First-principles data

rev-vdW-DF2//r²SCAN+rVV10 run on initially clean Cu(111) after adsorption of 4.6 N atoms per nm², reaction 1/2 N2(g) → N(surface), 0.66 nm^2 surface supercell (remark: r2SCAN+rVV10 missed its lab check; a rebuilt layer, which a real surface needn't reach) finished: mean reaction energy between zero coverage and this coverage = 1.14 eV, mean ΔE_rxn from 1.5 nm⁻² up to this coverage = 1.01 eV